{"compound": "CsBH₄ (caesium borohydride)", "space_group": "F4̄3m", "system": "(001) surface plane, d_slab = 7.2 Å", "method": "HSE06", "surface energy γ [J/m2]": 0.08}
{"compound": "BiNbO₄ (bismuth niobate)", "space_group": "I4₁/a", "system": "(101) surface plane, d_slab = 9.6 Å", "method": "HSE06", "surface energy γ [J/m2]": 0.37}